{"formula": "MgZnO2", "sg": "#26", "xc": "HSE06", "magnetization M [Bohr magnetons per atom]": 0.00}